Simulation summary

Calculations on ordered InTe0.25S0.75 in C2/m, monoclinic (Cm ordered phase, 50% dissimilar pairs) with PET-MAD-S 1.6 (machine-learned potential) yield a formation energy per atom of -0.62 eV atom⁻¹.